First-principles data

Crystal  Symmetry  System  Functional  Remark  Electron affinity (EA) [eV]
hafnium(IV) oxide  -  thin (001)-oriented layer, thickness ~8 Å, Si replacing the outermost Hf atoms  HSE06@PBE  -  3.26
B3NP2  Imm2  (1 0 0) surface, t_film = 7.5 Å  DFT-r2SCAN  -  4.58
W2MoS6  Cm  sheet, 1 layer  PBE+D3(BJ)  -  3.90
ordered Sc0.5Al0.5N  P4/mmm  (1 1 0) surface, t_film = 8.7 Å  DFT-r2SCAN  -  1.94
1T-HfS2  P-3m1  sheet, 3 layers  PBE+D3(BJ)  -  5.21
ordered GaP0.4As0.6  Imm2  (1 0 0) surface, t_film = 7.9 Å  DFT-r2SCAN  -  3.97
ordered GaSe0.5S0.5  P3m1  two-dimensional crystal, 3 ML  DFT-r2SCAN  doubtful  3.92
Hg3STe2  P3m1  (11-20) surface, t_film = 4.5 Å  DFT-PBEsol  -  3.92